Calculated properties

We ran r²SCAN on C1-structure NiSi2(111) with Si termination and one Ta adatom per simulation cell (slab cut with (Ni) as the second layer, 0.78 Å beneath the top one, surface area per cell 151 Å²) and found that its mean Ni-Ta bond length at the interface with the substrate, added-atom bonds only is 2.75 Å and its mean Si-Ta bond length at the interface with the substrate, added-atom bonds only is 2.47 Å.